Simulation summary

Calculations on I bound to the Pt vacancy in PtAl2 (space group Fm-3m) (I coordinated by 8 Al) with r2SCAN yield a minimum I-Al distance of 2.96 Å and an I–vacancy distance (vacancy on the nearest ideal Pt site) of 0.00 Å.
With DD-r2SCAN, we obtain for a Cr(Cd) center in zincblende CdTe (total magnetic moment 3 μB for q = +1 and 4 μB for q = 0) (remark: such values missed their lab check) a vertical photoluminescence energy for electron capture at charge +1 of 1.34 eV and an optical ionization energy (vertical) for hole detrapping from charge +1 of 0.46 eV.
Calculations on the gas-phase dissociation SbH(NEtMe)2⁺ → Sb(NEtMe)2⁺ + H with ωB97M-V//ωB97X-D3(BJ) (remark: not checked against measurements) yield a fragmentation energy at 0 K of 1.54 eV.
Calculations on SiH3N(CH3)2 adsorbed on Si-terminated CoSi2(111) precovered with 6.3 CH2CHCH2 per nm² (1.12 nm² cell) with r2SCAN+rVV10//rev-vdW-DF2 (remark: the same calculation in rev-vdW-DF2 missed its lab check on clean surfaces; the surface itself rearranges; the search may have missed a lower arrangement of the layer) yield a surface binding energy of the adsorbate, Eb (negative if bound) of -0.40 eV.
With ωB97M-V/C-PCM//B3LYP-D4, we obtain for the combined attack of HF(aq) and H3O⁺(aq) that cleaves the Si–N bond in silicon nitride modeled as the cluster Si(OH)3-N(SiH3)2 (reactants plus 3 explicit H2O, preformed etchant complex conc. 1 M, associative mechanism) (remark: this method missed its lab check) a Gibbs energy change ΔG for forming the prereaction complex from the separated reactants at 25 °C of 17.7 kJ mol⁻¹.
Calculations on the reaction MoCp2Cl2* → MoCp2Cl* + Cl* on Mo(110) with harmonic transition-state theory on rev-vdW-DF2 (remark: this method missed its lab check on barriers; an adsorbate's ring lies on the surface, and has nearly left its metal; it probably has a faster way to split; further bonds break past the saddle) yield a log10 of the reverse rate constant in s⁻¹ at 300 °C, per site at unit coverages of -18.1.
Calculations on the (O(C) + O(C)) complex in cubic diamond (C) (charge +1, spin 1/2, about Cs symmetry, nucleus: C with 4 C at 1.47 to 1.55 Å, 1.47 Å from the atom with the most spin, mean of 2 alike) with r2SCAN on HSE06 geometries yield a Voronoi spin population of the atom of -0.007 electrons.
Calculations on near-interface C_O plus H in an a-Al2O3/a-InGaZn4O7 stack (6.6 Å into the a-InGaZn4O7 from interface 1) with HSE06 (remark: one site in one model; includes a wider rearrangement of the stack; not checked against measurements) yield an E_bind of H (isolated-atom reference, positive = stable against loss of the atom), same charge +3 with and without the atom of 3.52 eV.
With r2SCAN with semicore states, we obtain for an O atom (bonded to 1 In, 1 Ga and 2 Zn at 1.85 to 2.17 Å) (the lower in coupling of 2 such) in amorphous oxide with a metal composition of In:Ga:Zn = 5:1:3 (quenched structure 5, no defects) (remark: such values missed their lab check; a learned potential made the glass) a ¹⁷O NMR quadrupolar coupling parameter C_Q of -2.72 MHz.
Calculations on acetylacetone (enol) adsorbed on Pt(111), with a quarter layer of O in fcc hollows (2×2) (undissociated, 0.94 molecules/nm²) with rev-vdW-DF2 (remark: a bond of the surface opens) yield a minimum C-O distance between adsorbate C and surface O of 1.36 Å.
Calculations on an O atom (bonded to 2 Ga and 1 Zn; 3.45 Å from the defect) at interstitial H (charge +1; as a hydroxyl; nearest metals Ga at 2.4 Å, Ga at 2.4 Å, Ga at 2.5 Å, Ga at 2.9 Å and Zn at 3.1 Å) in amorphous Ga-Zn-O with Ga:Zn = 5:1 with HSE06 on r2SCAN geometries (remark: such values missed their lab check; a learned potential made the glass) yield a ¹⁷O NMR quadrupolar coupling parameter C_Q of 5.46 MHz.
With RPBE-D3(0) on r2SCAN+rVV10 geometries, we obtain for one phosphorus atom on suspended defect-free monolayer 1H-MoS2 (remark: r2SCAN+rVV10 missed the one such barrier measured; partly strain, at r2SCAN+rVV10's lattice constant) an energy of the membrane-crossing transition state relative to the separated atom and sheet of 2.40 eV.
Calculations on a Tc(Ge) center in rutile GeO2 (charge -1, spin 1, about D2h symmetry, nucleus: Ge with 6 O at 1.83 to 1.93 Å, 2.9 Å from the atom with the most spin, mean of 2 alike) with r2SCAN on HSE06 geometries yield a nuclear quadrupole coupling constant CQ of ⁷³Ge of -26.8 MHz and a Voronoi spin population of the atom of -0.003 electrons.
Calculations on the Si-Si bond-breaking attack of OH⁻(aq) on the SiH(SiH3)2-SiH3 cluster model of silicon (associative attack at 1 molar etchant, with 3 more water molecules included explicitly) with ωB97M-V/SMD//B3LYP-D4 (remark: this method missed its lab check) yield a ΔG‡ of TS2 (Si–Si scission, 25 °C) measured from the separated reactants of 56.9 kJ mol⁻¹.
Calculations on the band of the O-H stretch of hydrogen-bonded OH bonded to Si (2 modes per cell) at the reacting site before the step O-Hf(C5H5)(OH)2* + H2O → O-Hf(OH)3* + CpH (earlier: HfCp(NMe2)3 binds at O-H and loses NMe2 as HNMe2, then H2O replaces the grafted group's NMe2 with OH, releasing HNMe2 (twice)) on SiO2(101) (α-cristobalite, 4.9 single silanols/nm²) (cell area 1.6 nm²) with r2SCAN+rVV10 (remark: such values missed their lab check in r2SCAN+rVV10; rough for a hydrogen-bonded group) yield an anharmonic wavenumber estimated from a Morse potential of 3114 cm^-1.
With RPBE//rev-vdW-DF2, we obtain for the reaction SiH2I2* → SiHI2* + H* on Si-terminated TaSi2(10-12) precovered with 9.2 Cl per nm² (1.53 nm² cell) (remark: the layer has a lower arrangement that the search missed; the surface itself rearranges; counts from the reactant's rearranged layer; the top may be too high, as its layer is in a higher form than the reactant's; may include a further rebuilding of the surface; the layer is metastable; it binds differently on the clean surface; the clean surface's value is doubtful) a ΔETS relative to the clean surface (gas-phase reference for both) of 3.31 eV.